{"formula": "gaseous AsOBr⁺", "case": "doublet, cation of: bromooxoarsenic", "xc": "ωB97X-D3(BJ)", "internuclear separation R(As–O) [Å]": 1.682, "internuclear separation R(As–Br) [Å]": 2.225, "Br–As–O valence angle [degrees]": 93}
{"formula": "aqueous As(OH)2-OAs(OH)2", "case": "before any attack on the bond shown by the dash", "xc": "B3LYP-D4/C-PCM", "internuclear distance of the scissile As–O bond to the leaving group [Å]": 1.821}
{"formula": "intermediate in the aqueous cleavage of the As-O bond of As(OH)2-OAs(OH)2 (a cluster model of the native oxide of a III-V compound of As) by acid hydrolysis with H3O⁺", "case": "3 further explicit waters, etchant at 1 mol/L, associative path; at this point: adduct", "xc": "B3LYP-D4/C-PCM", "internuclear distance of the scissile As–O bond to the leaving group [Å]": 2.230}